Computed values

Q: What does ωB97X-D3(BJ) give for gaseous Ge(NMe2)3 (name: tris(dimethylamido)germanium)?
A: The center-to-ligand Ge-N separation is 1.852 Å and the N–Ge–N angle is 106 degrees.

Q: What does r²SCAN+rVV10//rev-vdW-DF2 give for dissociation of adsorbed CH3OH into CH2OH* and H* on Si-terminated t-WSi2(112) (tetragonal) (remark: the same calculation in rev-vdW-DF2 missed its lab check)?
A: The barrier height from the adsorbed reactant to the transition state is 1.67 eV and the transition-state energy relative to the gas-phase reactant is 0.80 eV.

Q: What does r²SCAN+rVV10 give for the reaction SiMe2(nBu)(NMe2) → SiMe2(nBu)* + NMe2* (SiMe2(nBu)(NMe2) = butyl(dimethylamino)dimethylsilane) on clean Ru(0001) surface (1.01 nm² cell) (remark: this method missed its lab check on barriers; a lower path may exist; crowded by its periodic images)?
A: The activation barrier relative to the adsorbed state is 1.07 eV and the ΔETS (vs. separated reactants) is -0.75 eV.

Task: estimate the LAK on r²SCAN geometries result for an O atom (bonded to 2 Ga and 1 Zn; 3.34 Å from the defect) at interstitial H (charge -1; as H on metal; nearest metals Zn at 1.6 Å, Zn at 1.7 Å, Ga at 3.7 Å, In at 3.8 Å and Zn at 3.9 Å) in InGaZnO4 in a low-density amorphous state at 4.75 g/cm³ (remark: such values missed their lab check; a learned potential made the glass; usually not the lowest form at this charge; includes a lasting rearrangement of the glass).
Answer: ¹⁷O quadrupole coupling constant (C_Q) 4.88 MHz

Task: estimate the r²SCAN+rVV10 result for the etch step (*O)4Si + HF(g) + HF(g) → (*O)3SiF + *OH + HF(g) (HF breaking the Si-O back bond, with a second HF as the proton's relay) on bare α-quartz SiO2(0001), closed by siloxane bridges (1.44 nm² cell) (remark: one edge is a state of the slab's back).
Answer: slab valence band maximum (VBM) including surface states, relative to vacuum, before reaction -8.78 eV, energy of the lowest unoccupied state of the initial slab, referenced to vacuum -2.26 eV, slab HOMO energy vs. vacuum after reaction, with any gas-phase product removed -8.63 eV and lowest unoccupied energy level of the slab relative to vacuum after the reaction step and removal of any gaseous product -2.39 eV

Q: What does ωB97M-V//ωB97X-D3(BJ) give for the gas-phase ion-pair formation e⁻ + SiHMe(OEt) → SiMe(OEt)⁺ + H⁻ + e⁻ (remark: not checked against measurements)?
A: The thermochemical reaction threshold ΔE(0 K) is 9.19 eV.

Task: estimate the RPBE result for a 5-atom Au cluster on Ir(111) (unreacted with the surface) (remark: the same calculation in r2SCAN+rVV10 missed its lab check).
Answer: energy of the heaped or upright form less the flat-lying form 0.08 eV

Q: What does ωB97M-V/SMD//B3LYP-D4 give for Si–F hydrolysis of SiH3-F (aqueous, HF-assisted) (3 further explicit waters, etchant at 1 mol/L, associative path) (remark: this method missed its lab check; no saddle was found, so a constrained structure stands in for it)?
A: The Eel(TS1, Si-O formation) − Eel(separated reactants) is -13.7 kJ mol⁻¹.

Q: What does rev-vdW-DF2//r²SCAN+rVV10 give for the reaction MoOF4 → MoF4* + O* on clean W(110) surface (1.13 nm² cell) (remark: not checked against measurements; a structure isn't fully relaxed)?
A: The ΔEr for forming the adsorbed products from the non-interacting reactants is -4.41 eV.

Task: estimate the HSE06 ΔSCF on r²SCAN+rVV10 geometries result for an O atom (bonded to C, and to Al of the surface) of intact adsorbed RuCpEt(CO)2 on amorphous Al2O3 with 7.2 OH per nm² (coverage 0.90 per nm²) (remark: its lab check passed, but had no case like this; one small patch, and a learned potential made the glass; the surface is metastable, as it has a lower form).
Answer: binding energy Eb of the oxygen 1s level with respect to the vacuum level of the surface without adsorbates (calibrated to one measured line) 538.95 eV and O 1s core-level shift with respect to the substrate line 2.96 eV

Q: What does r²SCAN give for a Ga atom (bonded to 5 O; 2.40 Å from the defect) at an O vacancy holding one H (charge +1; as H on metal; the missing O was bonded to 3 Ga; nearest metals Ga at 1.8 Å, Ga at 1.9 Å, Ga at 2.4 Å, Ga at 3.3 Å and Ga at 3.6 Å) in amorphous Ga2O3 (remark: not checked against measurements; a learned potential made the glass; without the cell's charged background, about 0.2 eV higher per unit of positive charge; with the core hole its sign may differ)?
A: The initial-state ΔBE(Ga 1s) vs. the Ga mean in the defect-free film is 0.26 eV and the initial-state chemical shift of the Ga 1s XPS binding energy from the same atom's defect-free value is 0.44 eV.

Task: estimate the RPBE on rescaled rev-vdW-DF2 geometries result for a single P-for-Al substitution in the surface plane of IrAl(110) with mixed Al/Ir termination (remark: the same calculation in rev-vdW-DF2 missed its lab check on pure metals).
Answer: P-on-Al defect formation energy E_f (chemical potentials: gas-phase PH3 − 3/2 H2 for P, elemental solid for Al) 1.15 eV and E_segr from a like site at 4.4 Å depth to this site (negative if exothermic) -1.73 eV